DFT results

r2SCAN on r2SCAN+rVV10 geometries run on free-standing (100) slab of polar orthorhombic (Pca21) Hf0.5Zr0.5O2 with 6 cation layers, polar axis c, Hf and Zr in alternate planes, 1×2 cell, bare, doped with 2 La for Hf and 1 O vacancy per 51 Å² cell, dopants in the middle layers (remark: not checked against measurements; the doped film is only metastable) finished: La solution energy with hexagonal La2O3 as reactant and monoclinic HfO2 as product = 0.858 eV per La
r2SCAN on r2SCAN+rVV10 geometries run on free-standing (001) slab of polar orthorhombic (Pca21) HfO2 with 6 cation layers, polar axis c, 1×2 cell, with 2 × (OH⁻ added on the positive face and H⁺ added on the negative face), doped with 2 La for Hf and 1 O vacancy per 52 Å² cell, dopants in the outermost cation layer at the polarization's positive face (remark: not checked against measurements) finished: La solution energy with hexagonal La2O3 as reactant and monoclinic HfO2 as product = -0.837 eV per La